V2AlC (R-3m)
functional: PET-OMat-S (machine-learned potential)
lowest optical phonon at the zone centre (negative if imaginary): 172.9 cm⁻¹

LiCsGeF₆ (P312), (0001)-plane biaxial strain: +3%, cell clamped out of plane
functional: SevenNet-l3i5 (machine-learned potential)
lowest optical phonon at the zone centre (negative if imaginary): 46.02 cm⁻¹

Sr₂AsCl (R3̄m), +3% isotropic strain within the (0001) plane
functional: PBEsol
lowest optical phonon at the zone centre (negative if imaginary): 78.74 cm⁻¹
mean electronic relative permittivity: 5.923
long-wavelength refractive index (mean over directions): 2.434

Ca3AlO (Pm-3m), +1% uniaxial strain along [110]
functional: HSE06
lowest optical phonon at the zone centre (negative if imaginary): 151.0 cm⁻¹